Compound; Space group; System; Method; Remark; Result
Cu1 Se7 Y8; No. 139; sulfur atom occupying a selenium lattice site (S_{Se}) (site 2 of 2), 1 in 14; r2SCAN+SOC; -; electronic density of states near the Fermi level (within about 0.4 eV) 0.427 states/eV per atom
In3N2P; Cmc21; Ga substituting for In (site 3 of 3), 1 in 12; hybrid DFT (HSE06); -; electronic density of states near the Fermi level (within about 0.4 eV) 0.035 states/eV per atom
GdPt2Si2; P4/nmm; Co substituting for Pt (5-fold site), 25% Co; hybrid DFT (HSE06); doubtful: the cells may be in different spin or electronic states, so their differences needn't come from the stated change; "electronic density of states near the Fermi level (within about 0.4 eV) 0.376 states/eV per atom; spin polarization ratio near the Fermi energy 4.92 %; net spin magnetisation per cell 14.76 Bohr magnetons"
Ga6 Hf1 Zn1; No. 123; neutral antisite gallium on the hafnium sublattice (Ga_{Hf}), 32-atom cell; hybrid DFT (HSE06); -; electronic density of states near the Fermi level (within about 0.4 eV) 0.327 states/eV per atom
ZrPdAs; P31m; Al substituting for As (next to 3 Pd and 6 Zr), 1 in 9; MS-B86bl; doubtful: the average over energy may be far from the value at the Fermi level itself, and can even change the other way; electronic density of states near the Fermi level (within about 0.4 eV) 0.558 states/eV per atom
Co3AuSb12; R-3; -; hybrid DFT (HSE06); -; electronic density of states near the Fermi level (within about 0.4 eV) 0.314 states/eV per atom
Ba4Co4SiGe3; I4mm; -; DFT (PBEsol); -; "electronic density of states near the Fermi level (within about 0.4 eV) 0.781 states/eV per atom; energy relative to the composition-weighted average of BaCoSi and BaCoGe in their P4/nmm forms -0.007 meV atom⁻¹"
Pd2P; Cmc21; Te substituting for P (9-fold site), 25% Te; HISS; -; electronic density of states near the Fermi level (within about 0.4 eV) 0.233 states/eV per atom